Calculations on Ir₃Rh (space group Fmmm, No. 69) with MACE-MPA-0 (machine-learned potential) yield a volume of 14 A^3/atom.